crystal & symmetry & case & theory & calculated smallest direct gap [eV] \\
\hline
BaSnF4 & P21 & on the lattice of PbSnF4 & DFT-PBEsol & 3.902 \\